At the r²SCAN+D3(BJ) level, Sn3S2Se4 [P3m1] (-1% uniaxial strain along [0001]) shows a softest optical mode frequency at q = 0 (negative if unstable) of 20.88 1/cm.
At the PBEsol level, orthorhombic PbSi3CGe3 [Pmm2] (ε_biax = +3.6% in the (100) plane) shows a softest optical mode frequency at q = 0 (negative if unstable) of 75.19 1/cm.
According to PBEsol, rock-salt HfN [Fm-3m] (+5.4% shear strain between [001] and [110]) has a softest optical mode frequency at q = 0 (negative if unstable) of 507.7 1/cm.
At the LDA level, orthorhombic Ga2Al2As3Sb [Cmm2] shows a softest optical mode frequency at q = 0 (negative if unstable) of 64.73 1/cm.
According to HSE06, orthorhombic lithium rhodium fluoride LiRhF4 [Cmmm] (ε_[010] = +1.2%, uniaxial) has a softest optical mode frequency at q = 0 (negative if unstable) of 70.00 1/cm.
According to PBEsol, monoclinic Li2Tl2STe3 [C2] (ε_biax = -0.5% in the (001) plane) has a softest optical mode frequency at q = 0 (negative if unstable) of 35.02 1/cm.
According to HSE06, hexagonal lanthanum silver antimonide LaAgSb [P-6m2] has a softest optical mode frequency at q = 0 (negative if unstable) of 38.02 1/cm.
At the PBEsol level, trigonal zirconium tungsten aluminum carbide ZrWAlC [P-3m1] shows a softest optical mode frequency at q = 0 (negative if unstable) of 70.57 1/cm, a ρph(300 K) in the ab plane of 23.14 μΩ·cm, a c-axis ρe-ph at 300 K of 124.4 μΩ·cm and an electron mean free path λ (300 K) of 6.665 nm.
At the HSE06 level, hexagonal hafnium germanide HfGe2 [P6222] shows a softest optical mode frequency at q = 0 (negative if unstable) of 85.22 1/cm.
According to r2SCAN, tetragonal AgLi2AsS4 [I-42m] has a softest optical mode frequency at q = 0 (negative if unstable) of 51.45 1/cm, an average high-frequency dielectric constant of 5.342, a κl,avg (300 K) of 1.659 W/m·K, a κL perpendicular to c at 300 K of 1.767 W/m·K, an average lattice thermal conductivity of the isotopically pure crystal at 300 K of 1.668 W/m·K and an orientationally averaged refractive index in the long-wavelength limit of 2.311.
At the PBEsol level, trigonal barium cadmium bismuth hydride BaCdBiH [P3m1] shows a softest optical mode frequency at q = 0 (negative if unstable) of 79.63 1/cm.
According to r2SCAN, PbZn5S4Te2 [Cm] has a softest optical mode frequency at q = 0 (negative if unstable) of 28.82 1/cm.
According to SevenNet-0 (machine-learned potential), rhombohedral intermetallic Zr2W3Al [R-3m] has a softest optical mode frequency at q = 0 (negative if unstable) of 69.68 1/cm.
According to rVV10, monoclinic ScBi3Se4Te2 [Cm] has a softest optical mode frequency at q = 0 (negative if unstable) of 35.84 1/cm.
According to r2SCAN, LiBSe2 [I-42d] (at 3 GPa) has a softest optical mode frequency at q = 0 (negative if unstable) of 95.25 1/cm, an average high-frequency dielectric constant of 5.863, an orientationally averaged refractive index in the long-wavelength limit of 2.421 and a birefringence Δn (ne − no) of 0.004.
According to r2SCAN, trigonal HfNbSi2C4 [P3m1] (ε_biax = -1.5% in the (0001) plane) has a softest optical mode frequency at q = 0 (negative if unstable) of 44.81 1/cm.